TaVIr10 (C2/m) | LAK (remark: doubtful: it includes the strain energy of another functional's geometry) | excess enthalpy over a mechanical mixture of Cmmm VIr$_5$ and Cmmm TaIr$_5$ 7.481 meV per atom